[r2SCAN+rVV10] PSG with a 1:8 P:Si atomic ratio (modeled as Si32P4O74), reaction P-O + HCl → P-Cl + H-O of one molecule with one P-O bond, at one 1.56 Å bond picked as typical, with the attacked P bonded to 4 O, and the leaving O to 1 P and 1 Si at an angle of 144° to the bond, before the molecule comes (remark: the glass is a bond-switching model): Bader charge on P at the site of attack = 3.77 e, Bader charge q(O) of the leaving atom = -1.60 e